Formula; System; Theory; Remark; Result
Si dangling bond (backed by three O) with added OH near the interface of SiO2 on Si(001) (model 2); 2.6 angstroms inside the SiO2 (amorphous) from interface 1; r²SCAN; "one site in one model; the site was built around H, so may be tight; a lower structure may be missing; its depth differs with its charge; not checked against measurements"; "OH binding energy (positive = bound) vs. the free radical, charge state 0 before and after 6.00 eV; binding energy (bound if positive) w.r.t. the free OH radical, p-type limit with EF at the VBM of Si 6.00 eV; binding energy relative to an isolated OH radical (positive if bound), EF at the middle of the Si gap 6.00 eV; E_bind (gas-phase OH radical reference, >0 = bound), EF = E_CBM of Si 6.00 eV"
an O vacancy with added OH near the interface of Si4O5N2 on Si(001); 0.3 Å into the amorphous Si4O5N2 from interface 1; HISS; "one site in one model; a lower structure may be missing; its depth differs with its charge; not checked against measurements"; "OH binding energy (positive = bound) vs. the free radical, charge state 0 before and after 3.58 eV; binding energy relative to an isolated OH radical (positive if bound), EF at the middle of the Si gap 3.58 eV; E_bind (gas-phase OH radical reference, >0 = bound), EF = E_CBM of Si 3.75 eV"
a Si dangling bond (backed by three Si) with added OH near the interface of HfSiO4 on Si(001); 0.6 Å into the Si from interface 2, the lower (001) face of Si against HfSiO4; HSE06; "one site in one model; the site was built around H, so may be tight; a lower structure may be missing; its depth differs with its charge; not checked against measurements"; "OH binding energy (positive = bound) vs. the free radical, charge state 0 before and after 4.71 eV; binding energy (bound if positive) w.r.t. the free OH radical, p-type limit with EF at the VBM of Si 4.62 eV; binding energy relative to an isolated OH radical (positive if bound), EF at the middle of the Si gap 4.71 eV; E_bind (gas-phase OH radical reference, >0 = bound), EF = E_CBM of Si 4.44 eV"